Simulation summary

crystal & system & method & remark & E_B(Hf 4f7/2) (adsorbate-free surface E_vac = 0, calibrated to one experimental line) [eV] \\
\hline
hydroxylated monoclinic HfO2(-111), with 2.3 terminal OH and 2.3 bridging OH per nm² & surface Hf atom (bonded to 6 O, and to N of the adsorbate; 1.7 Å below the adsorbate-free surface's top heavy atom; one of 2 alike) beside the adsorbed product of the step O-Hf(NEtMe)3* → O-Hf(NEtMe)(NMeCHMe)* + HNEtMe (earlier: Hf(NEtMe)4 binds at O-H and loses NEtMe as HNEtMe), coverage 0.76 per nm² & PBEsol ΔSCF on r²SCAN+rVV10 geometries & its lab check passed, but had no case like this; its calibration, in a metal, may not carry over; the product may have lower forms; less sure, as electrons probably drifted into a level that the hole pulls down; less sure for a transition metal in a compound & 20.79 \\
SiO2(101) (α-cristobalite, single SiOH: 4.9 nm⁻²) & Hf atom (in C7H12HfN; bonded to H, N and 5 C, and to O of the surface) of the adsorbed product of the step O-Hf(C5H5)(NMe2)2* + H2 → O-HfH(C5H5)(NMe2)* + HNMe2 (earlier: HfCp(NMe2)3 binds at O-H and loses NMe2 as HNMe2), coverage 0.61 per nm² & r²SCAN ΔSCF on r²SCAN+rVV10 geometries & its lab check passed, but had no case like this; its calibration, in a metal, may not carry over; the product may have lower forms; less sure for a transition metal in a compound & 21.55 \\